Formula	System	Theory	Remark	Isotropic part of the ¹¹⁵In hyperfine tensor [MHz]	Principal value of A(¹¹⁵In) with the smallest magnitude [MHz]	A_mid(¹¹⁵In) (hyperfine principal value of intermediate magnitude) [MHz]	Principal hyperfine parameter Aii of ¹¹⁵In (largest in magnitude) [MHz]
amorphous In-Zn oxide (In:Zn = 1:1)	In atom (neighbours O at 2.01, 2.03 and 2.14 Å; nearest metal Zn at 2.88 Å; 2.89 Å from the defect) with the most spin in its sphere at an O vacancy holding one H (charge 0; as H on metal; the missing O was bonded to 1 In and 2 Zn; nearest metals Zn at 1.6 Å, In at 2.1 Å, Zn at 2.3 Å, In at 2.9 Å and Zn at 3.4 Å)	r2SCAN meta-GGA	not checked against measurements; a learned potential made the glass; this method's Ga and In couplings were 30 to 70% too small in two measured radicals; the isotropic part lacks core polarization; this form is never the stable one in HSE06	2722	2629	2631	2906
low-density amorphous structure of InGaZnO4 at 4.75 grams per cubic centimetre	In atom (neighbours O at 2.07, 2.14 and 2.14 Å; nearest metal In at 3.11 Å; 2.99 Å from the defect) with the most spin in its sphere at an O vacancy holding one H (charge 0; as H on metal; the missing O was bonded to 2 In and 1 Ga; nearest metals Ga at 1.8 Å, In at 2.3 Å, Zn at 2.9 Å, In at 3.0 Å and Ga at 3.1 Å)	r2SCAN meta-GGA	not checked against measurements; a learned potential made the glass; this method's Ga and In couplings were 30 to 70% too small in two measured radicals; the isotropic part lacks core polarization; this form is never the stable one in HSE06	7301	7212	7218	7474
amorphous In-Ga-Zn-O (In:Ga:Zn = 1:2:1)	In atom (neighbours O at 2.00, 2.07, 2.16, 2.18 and 2.46 Å; nearest metal Ga at 3.09 Å; 5.09 Å from the defect) at an O vacancy holding one H (charge 0; as H on metal; the missing O was bonded to 2 In and 1 Ga; nearest metals Ga at 2.0 Å, In at 2.1 Å, In at 2.2 Å, In at 3.2 Å and Zn at 3.3 Å)	HSE06 on r2SCAN geometries	not checked against measurements; a learned potential made the glass; it may ionize in a larger cell; this method's Ga and In couplings were 30 to 70% too small in two measured radicals; the isotropic part lacks core polarization; this form is never the stable one in HSE06	112	109	110	116
amorphous In-Ga-Zn oxide (In:Ga:Zn = 1:1:2)	In atom (neighbours O at 2.10, 2.11, 2.12, 2.14 and 2.36 Å; nearest metal Ga at 3.22 Å; 4.22 Å from the defect) at an O vacancy with one H 3.6 Å away (charge 0; as H on metal; the missing O was bonded to 1 In, 1 Ga and 2 Zn; the metals nearest to the vacant site are In at 2.0 Å, In at 2.0 Å, Zn at 2.1 Å, Ga at 2.6 Å and Zn at 3.3 Å)	HSE06 on r2SCAN geometries	not checked against measurements; a learned potential made the glass; it may ionize in a larger cell; this method's Ga and In couplings were 30 to 70% too small in two measured radicals; the isotropic part lacks core polarization; this form is never the stable one in HSE06	156	154	154	160